r²SCAN predicts that AlCo$_3$Zr$_2$ (No. 166) has a theoretical density of 7.545 g cm⁻³, an average nearest-neighbor distance of 2.554 Å, an a of 5.043 Å, a length of lattice vector c of 11.58 Å and a ⟨d$_{NN}$⟩ (Zr site, 16-fold coordination) of 2.928 Å. vdW-DF-C09 predicts that Hg$_6$SSe$_4$Te (No. 8) has an E$_{form}$ of -0.22 eV atom⁻¹.